Computed values

Pt2CuIn (P4/mmm), r2SCAN structure by HSE06 + Boltzmann transport with a constant relaxation time (remark: the same calculation in r2SCAN missed its lab check on Hall coefficients for a constant mean free path) => ordinary Hall effect (OHE) coefficient in a weak a-axis magnetic field at 295 K (negative for electrons) 1.64 ×10⁻¹⁰ m³/C, low-field ordinary RH (295 K, H ∥ c) 5.59 ×10⁻¹⁰ m³/C, direction-averaged ordinary low-field Hall coefficient RH at 295 K (negative for electrons) 2.96 ×10⁻¹⁰ m³/C
Th3P4-type La3Te4, r2SCAN structure by PBEsol + Boltzmann transport with a constant mean free path (remark: the same calculation in r2SCAN missed its lab check; without dispersion, so weakly bound layers or chains may lie too far apart) => normal Hall coefficient at 295 K (low field, negative for n-type conduction) -13.3 ×10⁻¹⁰ m³/C
Li2PdAl (No. 216), r2SCAN structure by PBEsol + Boltzmann transport with a constant relaxation time (remark: the same calculation in r2SCAN missed its lab check on Hall coefficients for a constant mean free path; the mean Hall coefficient's sign depends on the scattering that is assumed) => normal Hall coefficient at 295 K (low field, negative for n-type conduction) 0.489 ×10⁻¹⁰ m³/C
Sc5Si3 (No. 193), r2SCAN structure by HSE06 + Boltzmann transport with a constant mean free path (remark: the same calculation in r2SCAN missed its lab check) => ordinary Hall effect (OHE) coefficient in a weak a-axis magnetic field at 295 K (negative for electrons) -3.78 ×10⁻¹⁰ m³/C, low-field ordinary RH (295 K, H ∥ c) -12.1 ×10⁻¹⁰ m³/C, direction-averaged ordinary low-field Hall coefficient RH at 295 K (negative for electrons) -6.56 ×10⁻¹⁰ m³/C
Zr5ZnSn3 (No. 193), r2SCAN structure by HSE06 + Boltzmann transport with a constant mean free path (remark: the same calculation in r2SCAN missed its lab check; so anisotropic that a polycrystal's value can lie far from the mean) => ordinary Hall effect (OHE) coefficient in a weak a-axis magnetic field at 295 K (negative for electrons) -3.56 ×10⁻¹⁰ m³/C, low-field ordinary RH (295 K, H ∥ c) 11.3 ×10⁻¹⁰ m³/C, direction-averaged ordinary low-field Hall coefficient RH at 295 K (negative for electrons) 1.40 ×10⁻¹⁰ m³/C
NaIrO3 (No. 63), r2SCAN structure, axes a < c < b by PBEsol + Boltzmann transport with a constant mean free path (remark: the same calculation in r2SCAN missed its lab check; so anisotropic that a polycrystal's value can lie far from the mean; numerically unsure, as it hardly conducts in one direction) => ordinary Hall effect (OHE) coefficient in a weak a-axis magnetic field at 295 K (negative for electrons) -5.70 ×10⁻¹⁰ m³/C, normal Hall coefficient at 295 K (low field along b, negative for n-type conduction) -1.67 ×10⁻¹⁰ m³/C, low-field ordinary RH (295 K, H ∥ c) 0.072 ×10⁻¹⁰ m³/C, direction-averaged ordinary low-field Hall coefficient RH at 295 K (negative for electrons) -2.43 ×10⁻¹⁰ m³/C
LaRh6Ge4 (No. 187), r2SCAN structure by PBEsol + Boltzmann transport with a constant relaxation time (remark: the same calculation in r2SCAN missed its lab check on Hall coefficients for a constant mean free path) => ordinary Hall effect (OHE) coefficient in a weak a-axis magnetic field at 295 K (negative for electrons) 3.61 ×10⁻¹⁰ m³/C, low-field ordinary RH (295 K, H ∥ c) -12.2 ×10⁻¹⁰ m³/C, direction-averaged ordinary low-field Hall coefficient RH at 295 K (negative for electrons) -1.68 ×10⁻¹⁰ m³/C
LaIr2As2 (No. 129), r2SCAN structure by HSE06 + Boltzmann transport with a constant relaxation time (remark: the same calculation in r2SCAN missed its lab check on Hall coefficients for a constant mean free path) => ordinary Hall effect (OHE) coefficient in a weak a-axis magnetic field at 295 K (negative for electrons) 2.73 ×10⁻¹⁰ m³/C, low-field ordinary RH (295 K, H ∥ c) 4.17 ×10⁻¹⁰ m³/C, direction-averaged ordinary low-field Hall coefficient RH at 295 K (negative for electrons) 3.21 ×10⁻¹⁰ m³/C
Ni6Si2B (No. 189), r2SCAN structure by PBEsol + Boltzmann transport with a constant mean free path (remark: the same calculation in r2SCAN missed its lab check; so anisotropic that a polycrystal's value can lie far from the mean) => ordinary Hall effect (OHE) coefficient in a weak a-axis magnetic field at 295 K (negative for electrons) 2.13 ×10⁻¹⁰ m³/C, low-field ordinary RH (295 K, H ∥ c) -2.09 ×10⁻¹⁰ m³/C, direction-averaged ordinary low-field Hall coefficient RH at 295 K (negative for electrons) 0.724 ×10⁻¹⁰ m³/C
Hf3Ni4Ge4 (No. 71), r2SCAN structure, axes a < b < c by HSE06 + Boltzmann transport with a constant relaxation time (remark: the same calculation in r2SCAN missed its lab check on Hall coefficients for a constant mean free path; so anisotropic that a polycrystal's value can lie far from the mean) => ordinary Hall effect (OHE) coefficient in a weak a-axis magnetic field at 295 K (negative for electrons) 33.6 ×10⁻¹⁰ m³/C, normal Hall coefficient at 295 K (low field along b, negative for n-type conduction) 0.369 ×10⁻¹⁰ m³/C, low-field ordinary RH (295 K, H ∥ c) 43.9 ×10⁻¹⁰ m³/C, direction-averaged ordinary low-field Hall coefficient RH at 295 K (negative for electrons) 25.9 ×10⁻¹⁰ m³/C
Li2CdPb (No. 225) by RPBE + Boltzmann transport with electron-phonon scattering (remark: the same calculation in r2SCAN missed its lab check on Hall coefficients for a constant mean free path) => normal Hall coefficient at 295 K (low field, negative for n-type conduction) 0.244 ×10⁻¹⁰ m³/C, phonon-limited Hall mobility μH at 295 K 1.3 cm2/V·s
Ca5Au3 (No. 140), r2SCAN structure by PBEsol + Boltzmann transport with a constant mean free path (remark: the same calculation in r2SCAN missed its lab check; a component's sign depends on the scattering that is assumed) => ordinary Hall effect (OHE) coefficient in a weak a-axis magnetic field at 295 K (negative for electrons) -10.5 ×10⁻¹⁰ m³/C, low-field ordinary RH (295 K, H ∥ c) 1.58 ×10⁻¹⁰ m³/C, direction-averaged ordinary low-field Hall coefficient RH at 295 K (negative for electrons) -6.49 ×10⁻¹⁰ m³/C
CsHgBr3 (No. 221), r2SCAN structure by r2SCAN + Boltzmann transport with a constant relaxation time (remark: this method missed its lab check on Hall coefficients for a constant mean free path; without dispersion, so weakly bound layers or chains may lie too far apart; the mean Hall coefficient's sign depends on the scattering that is assumed) => normal Hall coefficient at 295 K (low field, negative for n-type conduction) -146 ×10⁻¹⁰ m³/C
half-Heusler MgPtSb, r2SCAN structure by r2SCAN + Boltzmann transport with a constant mean free path (remark: this method missed its lab check) => normal Hall coefficient at 295 K (low field, negative for n-type conduction) 2.44 ×10⁻¹⁰ m³/C
Sc4Ir7Ge6 (Im-3m), r2SCAN structure by r2SCAN with spin–orbit coupling + Boltzmann transport with a constant mean free path (remark: the same calculation in r2SCAN missed its lab check) => normal Hall coefficient at 295 K (low field, negative for n-type conduction) -0.201 ×10⁻¹⁰ m³/C
Pd3Pb (No. 221), r2SCAN structure by r2SCAN + Boltzmann transport with a constant relaxation time (remark: this method missed its lab check on Hall coefficients for a constant mean free path) => normal Hall coefficient at 295 K (low field, negative for n-type conduction) 46.4 ×10⁻¹⁰ m³/C
ZrGeSb (No. 129), r2SCAN structure by LAK + Boltzmann transport with a constant relaxation time (remark: the same calculation in r2SCAN missed its lab check on Hall coefficients for a constant mean free path; a component's sign depends on the scattering that is assumed; so anisotropic that a polycrystal's value can lie far from the mean) => ordinary Hall effect (OHE) coefficient in a weak a-axis magnetic field at 295 K (negative for electrons) -1.06 ×10⁻¹⁰ m³/C, low-field ordinary RH (295 K, H ∥ c) 2.68 ×10⁻¹⁰ m³/C, direction-averaged ordinary low-field Hall coefficient RH at 295 K (negative for electrons) 0.186 ×10⁻¹⁰ m³/C
3R-Ta2CS2, r2SCAN structure by HSE06 + Boltzmann transport with a constant relaxation time (remark: the same calculation in r2SCAN missed its lab check on Hall coefficients for a constant mean free path; without dispersion, so weakly bound layers or chains may lie too far apart; so anisotropic that a polycrystal's value can lie far from the mean; numerically unsure, as it hardly conducts in one direction) => ordinary Hall effect (OHE) coefficient in a weak a-axis magnetic field at 295 K (negative for electrons) 5.09 ×10⁻¹⁰ m³/C, low-field ordinary RH (295 K, H ∥ c) -1.15 ×10⁻¹⁰ m³/C, direction-averaged ordinary low-field Hall coefficient RH at 295 K (negative for electrons) 3.01 ×10⁻¹⁰ m³/C
Hg (No. 191), r2SCAN structure by HSE06 + Boltzmann transport with a constant mean free path (remark: the same calculation in r2SCAN missed its lab check; the lattice has imaginary phonons at 295 K in one or more functionals) => ordinary Hall effect (OHE) coefficient in a weak a-axis magnetic field at 295 K (negative for electrons) -11.2 ×10⁻¹⁰ m³/C, low-field ordinary RH (295 K, H ∥ c) -9.06 ×10⁻¹⁰ m³/C, direction-averaged ordinary low-field Hall coefficient RH at 295 K (negative for electrons) -10.5 ×10⁻¹⁰ m³/C
cubic perovskite BaNbO3 (No. 221), r2SCAN structure by r2SCAN + Boltzmann transport with a constant relaxation time (remark: this method missed its lab check on Hall coefficients for a constant mean free path) => normal Hall coefficient at 295 K (low field, negative for n-type conduction) -3.19 ×10⁻¹⁰ m³/C
BaCd (No. 221), r2SCAN structure by LAK + Boltzmann transport with a constant mean free path (remark: the same calculation in r2SCAN missed its lab check) => normal Hall coefficient at 295 K (low field, negative for n-type conduction) 1.82 ×10⁻¹⁰ m³/C
SrPd2As2 (No. 139), r2SCAN structure by r2SCAN + Boltzmann transport with a constant mean free path (remark: this method missed its lab check; a component's sign depends on the scattering that is assumed; the bands' parts of the mean Hall coefficient nearly cancel, so unequal scattering could change even its sign) => ordinary Hall effect (OHE) coefficient in a weak a-axis magnetic field at 295 K (negative for electrons) -0.101 ×10⁻¹⁰ m³/C, low-field ordinary RH (295 K, H ∥ c) -0.798 ×10⁻¹⁰ m³/C, direction-averaged ordinary low-field Hall coefficient RH at 295 K (negative for electrons) -0.333 ×10⁻¹⁰ m³/C
CoSn-type RhPb, r2SCAN structure by r2SCAN + Boltzmann transport with a constant mean free path (remark: this method missed its lab check; so anisotropic that a polycrystal's value can lie far from the mean) => ordinary Hall effect (OHE) coefficient in a weak a-axis magnetic field at 295 K (negative for electrons) 0.225 ×10⁻¹⁰ m³/C, low-field ordinary RH (295 K, H ∥ c) -23.9 ×10⁻¹⁰ m³/C, direction-averaged ordinary low-field Hall coefficient RH at 295 K (negative for electrons) -7.82 ×10⁻¹⁰ m³/C
ZrNi4Zn (No. 216), r2SCAN structure by r2SCAN with spin–orbit coupling + Boltzmann transport with a constant mean free path (remark: the same calculation in r2SCAN missed its lab check) => normal Hall coefficient at 295 K (low field, negative for n-type conduction) 2.88 ×10⁻¹⁰ m³/C